Calculated properties

| Formula | Symmetry | System | Functional | ⟨d(B–N)⟩ over 4 N neighbors of the defect B [Å] |
|---|---|---|---|---|
| wurtzite AlN | P63mc | B on Al's site next to Hf on Al's site, charge +1, C1 symmetry | RPBE at r2SCAN's lattice | 1.661 |